First-principles data

With HSE06, we obtain for Ti3W2V (space group P4/mmm) (remark: not the ground state; doubtful: it relaxed to a cell whose proportions differ from the given one's by over 8%) an elastic stiffness constant C33 of 302.9 GPa, an elastic stiffness constant C44 of 17.36 GPa, a Poisson's ratio ν_H in the Hill approximation of 0.394, a longitudinal sound velocity v_l (polycrystalline) of 4.897 km s⁻¹, a polycrystalline transverse sound velocity of 2.046 km s⁻¹ and a Debye characteristic temperature from elastic data of 275.2 K.

Calculations on La3GeTe2 (space group P-3m1) with PBEsol yield an elastic stiffness constant C33 of 78.67 GPa, an elastic stiffness constant C44 of 49.71 GPa, a ħω_p (directional average) of 3.243 eV, an ab-plane unscreened plasma frequency of 3.271 eV, a Drude plasma energy ħω_p along the c axis of 3.187 eV and a directionally averaged resistivity–mean free path product of 27.34 10⁻¹⁶ Ω m².

Calculations on NbAsP (space group P4/nmm) with PBEsol yield an elastic stiffness constant C33 of 299.3 GPa, an elastic stiffness constant C44 of 83.99 GPa, a ħω_p (directional average) of 4.730 eV, an ab-plane unscreened plasma frequency of 5.160 eV, a Drude plasma energy ħω_p along the c axis of 3.724 eV and a directionally averaged resistivity–mean free path product of 12.88 10⁻¹⁶ Ω m².

Calculations on Bi₄As₂S₃ (space group No. 164) with LDA yield an elastic stiffness constant C33 of 58.53 GPa, an elastic stiffness constant C44 of 41.83 GPa and a Poisson's ratio ν_H in the Hill approximation of 0.228.

Calculations on AlP (space group P42/mnm) with PBEsol yield an elastic stiffness constant C33 of 160.8 GPa, an elastic stiffness constant C44 of 34.25 GPa, a Poisson's ratio ν_H in the Hill approximation of 0.341, a H_V (empirical estimate) of 4.252 GPa, a longitudinal sound velocity v_l (polycrystalline) of 7.214 km s⁻¹ and a polycrystalline transverse sound velocity of 3.542 km s⁻¹. When AlP (F-43m) is measured, the microindentation hardness is 5.5 GPa.

Calculations on BaRhGeSi₂ (space group No. 107) with HSE06 yield an elastic stiffness constant C33 of 138.0 GPa, an elastic stiffness constant C44 of 50.64 GPa, a Poisson's ratio ν_H in the Hill approximation of 0.318, a longitudinal sound velocity v_l (polycrystalline) of 4.831 km s⁻¹, a polycrystalline transverse sound velocity of 2.496 km s⁻¹ and a Debye characteristic temperature from elastic data of 308.0 K.

With PBEsol, we obtain for Ir₂Te (space group No. 194) an elastic stiffness constant C33 of 280.6 GPa, an elastic stiffness constant C44 of 74.54 GPa, a Poisson's ratio ν_H in the Hill approximation of 0.365, a longitudinal sound velocity v_l (polycrystalline) of 4.325 km s⁻¹, a polycrystalline transverse sound velocity of 1.996 km s⁻¹ and a Debye characteristic temperature from elastic data of 254.1 K.

Calculations on V2Co (space group I4/mcm) with PBEsol yield an elastic stiffness constant C33 of 402.1 GPa, an elastic stiffness constant C44 of 74.55 GPa, a Poisson's ratio ν_H in the Hill approximation of 0.356, a longitudinal sound velocity v_l (polycrystalline) of 6.627 km s⁻¹, a polycrystalline transverse sound velocity of 3.130 km s⁻¹ and a Debye characteristic temperature from elastic data of 455.4 K.